Simulation summary

* polar orthorhombic ZrO2 whose cation sites are 6.25% Y and 6.25% Sc, with 3.12% of the O sites vacant to compensate, zero pressure, single Zr28Y2Sc2O62 SQS realization, uniform (no nucleation or domain walls) switching via Pbcm with through-plane O displacement past the cations: GGA-PBEsol (remark: not checked against measurements; a more distorted form of the stress-free polar phase is lower) energy barrier for polarization reversal 141.8 meV per formula unit, end-point energy difference of the switching path (final minus initial) at fixed dopant arrangement -2.2 meV per formula unit, spontaneous polarisation along c, taken as half the switched charge 70.1 μC cm⁻²
* hydroxylated (-111) surface of monoclinic ZrO2, with 4.5 bridging OH groups per nm², reaction [C4H10O3P]H* + Ru(EtCp)2 → [C4H10O3P]Ru(EtCp)* + EtCpH (Ru(EtCp)2 = bis(ethylcyclopentadienyl)ruthenium) at a full inhibitor layer of butylphosphonic acid (bound by BuPO3H2 + OH* → PC4H10O3* + H2O; 4.5 per nm²), less one molecule per cell,, in-plane cell area 1.33 nm², pressure of the gas 10 Pa: transition-state theory on rev-vdW-DF2//r2SCAN+rVV10 (remark: not checked against measurements; the reference layer relaxed to a lower form; with estimated vibrations) Arrhenius-form activation energy for release of the gaseous product from the surface at 250 °C 1.12 eV, lg(k_des/s⁻¹) for gaseous product desorption, T = 250 °C 5.6
* aqueous cleavage of the Si-N bond of SiCl(OH)2-NHSiH3 (a cluster model of nitride with leftover Cl) by HF with H3O⁺, associative route in 1 M pre-associated etchant with 3 extra explicit solvent waters: r2SCAN-D4/SMD//B3LYP-D4 (remark: this method missed its lab check; the change with temperature is unreliable; ωB97M-V's Si-N barriers are far below those from measured etch rates) base-10 logarithm of the per-bond Eyring rate in s⁻¹ at 80 °C and a pre-associated etchant concentration of 1 mol L⁻¹ 4.6
* clean (110) surface of tungsten, surface W atom (bonded to H and 10 W; level with the adsorbate-free surface's top heavy atom) beside reacted B2H6 (split into BH3 (on W), BH2 (on W) and H (on W)), coverage 0.88 × 10¹⁴ cm⁻²: r2SCAN+rVV10 (remark: other products may be lower) internuclear distance of the tungsten-hydrogen bond 1.94 Å, lower end of the W–W bond-length range 2.68 Å, longest W–W bond 3.16 Å
* amorphous Si2N2O with surface coverages of 1.7 nm⁻² for NH2, 3.4 nm⁻² for OH and 3.4 nm⁻² for NH, reaction N-H* + BCl3 → N-BCl2* + HCl, in-plane cell area 1.18 nm², pressure of the gas 10 Pa: transition-state theory on r2SCAN+rVV10 (remark: this method missed its lab check on sticking probabilities; includes a surface proton's move; its edge-sharing tetrahedra may be unusually reactive; one patch of a glass that a learned potential made; the adsorbed by-product has given its proton to another atom; the slab has a lower form; with estimated vibrations) log10 of the net rate per site in s⁻¹ at 150 °C, ignoring competing reactions 4.2, log10 of the net rate per site in s⁻¹ at 250 °C, ignoring competing reactions 4.3, log10 of the net rate per site in s⁻¹ at 350 °C, ignoring competing reactions 4.3, log10 of the net rate per site in s⁻¹ at 450 °C, ignoring competing reactions 4.2
* amorphous indium gallium zinc oxide with an atomic ratio of In:Ga:Zn = 1:3:6, O atom (bonded to 4 Zn; 3.52 Å from the defect) at interstitial H (charge -1; as a hydroxyl; nearest metals Zn at 2.4 Å, Zn at 2.5 Å, Zn at 2.6 Å, Ga at 2.6 Å and Zn at 3.0 Å): LAK on r2SCAN geometries (remark: such values missed their lab check; a learned potential made the glass; metals trap two of the electrons, and in HSE06 such forms are almost never as stable as charge +1; includes a lasting rearrangement of the glass) C_Q(¹⁷O) -2.17 MHz
* gas-phase reaction NbEt5 → NbEt4 + Et: PBE0-D3(BJ) initial-state Nb-C bond length for the ligand that is lost 2.191 Å, summed Wiberg-Mayer bond order to the departing ligand 0.82, relaxed force constant of the breaking bond 165 N/m, net Bader charge on the leaving group in the reactant -0.44 e, unrelaxed electronic dissociation energy 300 kJ mol⁻¹
* amorphous Ta2O5 with 4.7×10¹⁴ OH/cm², reaction O-H* + Hf(MeCp)2Me(OMe) → O-Hf(MeCp)2Me* + MeOH (Hf(MeCp)2Me(OMe) = methoxo(methyl)bis(methylcyclopentadienyl)hafnium), surface cell area 1.27 nm²: rev-vdW-DF2//r2SCAN+rVV10 (remark: not checked against measurements; one patch of a glass that a learned potential made; the slab has a lower form) reaction energy from the separated reactants to the adsorbed products -1.13 eV, reaction energy to the fully separated products, referenced to the separated reactants -1.02 eV, energy required to desorb the gaseous product 0.11 eV